Crystal; Case; Functional; Remark; Highest Γ-point phonon frequency [1/cm]
B2 PdAl; +1% biaxial strain parallel to (110); MACE-MPA-0 (machine-learned potential); without LO-TO splitting; 214